Computed values

PBE gives LuPdN in P4/mmm a calculated energy band gap of 0.0 eV. r2SCAN gives Cs₃LaCl₆ in Fm3̄m an average volume per atom of 44 Å3/atom. r2SCAN gives MnTa₂O₆ (manganese tantalate) in P4₂/mnm a formation energy of -2.9 eV atom⁻¹. r2SCAN gives Ni3Bi in P63/mmc an average volume per atom of 14 Å3/atom. r2SCAN gives HfMn₆Be₆ in C2/m a mass density of 6.38 g/cm3, an energy relative to competing phases of 129 meV per atom, a cohesive energy of 3.81 eV atom⁻¹ and a density of states at the Fermi level of 0.62 per eV per atom. r2SCAN+U+rVV10 gives Mn2O3 in C2/c a mass density of 5.11 g/cm3. As measured, Mn2O3 (α, Ia-3) has a density of 4.89 g/cm³ (298 K). r2SCAN predicts that ScNbFeSi₂ in C2/m has a largest site-resolved magnetic moment of 1.25 μ_B, a μ_0M of 0.00 T, an unsigned degree of spin polarisation at E_F of 0.0 % and an energetic preference for ferromagnetism over the lowest-lying alternative ordering of -22 meV per magnetic atom. DD-r2SCANH with spin-orbit coupling gives NaWF₇ in R3 a calculated energy band gap of 10.0 eV.